DFT results

ordered Rb$_{0.5}$K$_{0.5}$ZnP (P-3m1, no. 164) / PET-OMAD-S (machine-learned potential) / lowest q = 0 optical phonon frequency ν$_{opt}$ (minus sign if imaginary): 57.44 cm^-1
Pb$_{2}$GeTe$_{2}$F$_{2}$ (P-4m2, no. 115) / r²SCAN / lowest q = 0 optical phonon frequency ν$_{opt}$ (minus sign if imaginary): -27.17 cm^-1
ordered KMgP$_{0.5}$Sb$_{0.5}$ (P4mm, no. 99) / PET-MAD-S 1.6 (machine-learned potential) / lowest q = 0 optical phonon frequency ν$_{opt}$ (minus sign if imaginary): 89.36 cm^-1 / average lattice thermal conductivity at 300 K: 3.162 W m⁻¹ K⁻¹ / κ$_{lat}$ ⊥ c at 300 K: 4.007 W m⁻¹ K⁻¹ / κ$_{L}$ along the c axis at 300 K: 1.471 W m⁻¹ K⁻¹ / directionally averaged lattice thermal conductivity at 300 K without isotope scattering: 3.204 W m⁻¹ K⁻¹
Zr$_{3}$CuZn$_{2}$ (P4/mmm, no. 123) / r²SCAN / lowest q = 0 optical phonon frequency ν$_{opt}$ (minus sign if imaginary): 93.48 cm^-1
Co$_{2}$NbSi$_{2}$ (I4/mmm, no. 139) / GGA-PBEsol / lowest q = 0 optical phonon frequency ν$_{opt}$ (minus sign if imaginary): 151.5 cm^-1
K$_{2}$SnHfSe$_{4}$ (P2/m, no. 10), +2.25% [100]/[010] shear strain / GGA-PBEsol / lowest q = 0 optical phonon frequency ν$_{opt}$ (minus sign if imaginary): 55.27 cm^-1
MoV$_{2}$S$_{6}$ (R-3, no. 148), under uniaxial strain of +1.6% in the [11-20] direction / r2SCAN+rVV10 / lowest q = 0 optical phonon frequency ν$_{opt}$ (minus sign if imaginary): -65.90 cm^-1
ZnSe (R3m) / r²SCAN / lowest q = 0 optical phonon frequency ν$_{opt}$ (minus sign if imaginary): 38.01 cm^-1 / ⟨ε$_{∞}$⟩: 6.319 / direction-averaged n(0): 2.514 [expt.: ZnSe (F-43m): electronic permittivity = 6.1 (300 K), refractive index = 2.4 (at 2500 nm)]
ordered InP$_{0.6}$As$_{0.4}$ (I-4m2, no. 119) / GFN1-xTB (tight binding) / lowest q = 0 optical phonon frequency ν$_{opt}$ (minus sign if imaginary): 30.33 cm^-1
ordered Cs$_{0.5}$K$_{0.5}$Se$_{0.5}$S$_{0.5}$ (P3m1, no. 156) / MACE-MPA-0 (machine-learned potential) / lowest q = 0 optical phonon frequency ν$_{opt}$ (minus sign if imaginary): 65.06 cm^-1
La3LuS4 (Cmmm) / GGA-PBEsol / lowest q = 0 optical phonon frequency ν$_{opt}$ (minus sign if imaginary): 77.73 cm^-1 / dimensionless electron–phonon coupling λ$_{el}$-ph: 0.409 / electronic MFP λ$_{e}$ (T = 300 K): 7.111 nm
ordered GeS$_{0.2}$Se$_{0.6}$Te$_{0.2}$ (R3m, no. 160), (0001) in-plane biaxial strain of +0.5% / r²SCAN / lowest q = 0 optical phonon frequency ν$_{opt}$ (minus sign if imaginary): 35.21 cm^-1
Ba2OPo (P4/nmm) / LDA / lowest q = 0 optical phonon frequency ν$_{opt}$ (minus sign if imaginary): 30.91 cm^-1
ordered Sr$_{0.75}$Ca$_{0.25}$Se$_{2}$ (P2, no. 3), under uniaxial strain of +1.6% in the [001] direction / PET-MAD-S 1.6+D3(BJ) (machine-learned potential) / lowest q = 0 optical phonon frequency ν$_{opt}$ (minus sign if imaginary): 51.17 cm^-1
KRbLaAsSe$_{4}$ (P2/m, no. 10) / GGA-PBEsol / lowest q = 0 optical phonon frequency ν$_{opt}$ (minus sign if imaginary): -95.96 cm^-1 / ⟨ε$_{∞}$⟩: 7.961 / direction-averaged n(0): 2.821
W$_{2}$RuNi (P4/mmm, no. 123) / LDA / lowest q = 0 optical phonon frequency ν$_{opt}$ (minus sign if imaginary): 110.8 cm^-1